r2SCAN meta-GGA predicts that Ba4Sn11IrO16 in #1 has a formation enthalpy of -1.73 eV per atom.

r2SCAN meta-GGA gives ThCr2Ge2C in #123 a formation enthalpy of -0.37 eV per atom.